Computed values

Q: What does Boltzmann equation in r2SCAN give for disodium oxide (Na₂O) (space group #225) (temperature: 300)?
A: The r2SCAN direction-averaged lattice thermal conductivity κ_L at 300 K is 9.94 W m⁻¹ K⁻¹, the minimum over directions of the lattice thermal conductivity κ_l at 300 K from r2SCAN Boltzmann transport is 9.94 W m⁻¹ K⁻¹, the r2SCAN Boltzmann-transport lattice thermal conductivity anisotropy (highest/lowest direction) at 300 K is 1.00, the mean fractional phonon linewidth at T = 300 K from r²SCAN Boltzmann transport calculations is 4.60 % and the coherence fraction κ_C/(κ_P + κ_C) at 300 K from r2SCAN BTE calculations is 3.00 %.

Q: What does Boltzmann equation in r2SCAN give for LiTaO2 (space group P63/mmc) (temperature: 300)?
A: The r2SCAN direction-averaged lattice thermal conductivity κ_L at 300 K is 26.7 W m⁻¹ K⁻¹, the minimum over directions of the lattice thermal conductivity κ_l at 300 K from r2SCAN Boltzmann transport is 8.07 W m⁻¹ K⁻¹, the r2SCAN Boltzmann-transport lattice thermal conductivity anisotropy (highest/lowest direction) at 300 K is 4.45, the mean fractional phonon linewidth at T = 300 K from r²SCAN Boltzmann transport calculations is 1.60 % and the coherence fraction κ_C/(κ_P + κ_C) at 300 K from r2SCAN BTE calculations is 0.00 %.